At the LAK on r2SCAN geometries level, an O atom (bonded to 1 In and 2 Ga; 3.55 Å from the defect) at interstitial H (charge -1; as a hydroxyl; nearest metals Ga at 2.4 Å, Ga at 2.5 Å, In at 2.7 Å, In at 2.7 Å and Ga at 2.7 Å) in a-InGaO (In:Ga = 1:1) (remark: such values missed their lab check; a learned potential made the glass; metals trap two of the electrons, and in HSE06 such forms are almost never as stable as charge +1; includes a lasting rearrangement of the glass) shows a quadrupole coupling C_Q of ¹⁷O of 4.41 MHz.